r²SCAN run on rubidium manganese chromium sulfide RbMnCrS₂ in Cccm finished: ΔE_f = -1.09 eV per atom
r2SCAN+rVV10 run on Al(NO₃)(SeO₃)·6H₂O in R3 finished: ΔE_f = -1.14 eV per atom
r2SCAN+rVV10 run on La₂InSe₄Br in C2/m finished: ΔE_f = -1.78 eV per atom
r²SCAN run on ordered W₀.₅Mo₀.₅NiSi in Cmc2₁ finished: ΔE_f = -0.47 eV per atom
r2SCAN+U run on cesium chromium tin chloride Cs₂CrSnCl₆ in I4/mmm finished: ΔE_f = -1.69 eV per atom
r²SCAN run on TiRh in P4/mmm finished: ΔE_f = -0.79 eV per atom; vs lab value: TiRh (phase not stated): formation enthalpy = -143 kJ/mol (calorimetry at 1400 K, high-temperature mixing calorimetry)
r²SCAN run on intermetallic CoZn in P4/mmm finished: ΔE_f = 0.01 eV per atom
r²SCAN run on TlGa₂ClF₆ in Pc finished: ΔE_f = -2.53 eV per atom
r²SCAN run on intermetallic WRe₂Ni₂Os in Pmma finished: ΔE_f = -0.01 eV per atom
r²SCAN run on BaPt2Sb2 in C2/m finished: ΔE_f = -0.90 eV per atom
GGA-PBE run on potassium lithium indium sulfide K₂Li₃InS₄ in P4₂/mcm finished: ΔE_f = -1.18 eV per atom
r2SCAN+U run on Fe3VO6 in P1 finished: ΔE_f = -1.86 eV per atom
r²SCAN run on intermetallic Pr₂Mg₅Bi₅ in R3̄m finished: ΔE_f = -0.61 eV per atom
r2SCAN+rVV10 run on SmSI-type hafnium nitride chloride finished: ΔE_f = -2.21 eV per atom
HSE run on titanium dioxide in Fd3̄m finished: ΔE_f = -3.15 eV per atom; vs lab value: TiO2 (phase not stated): formation enthalpy = -938.7 kJ/mol (298 K)
r²SCAN run on intermetallic PrMgCo₄ in F4̄3m finished: ΔE_f = 0.07 eV per atom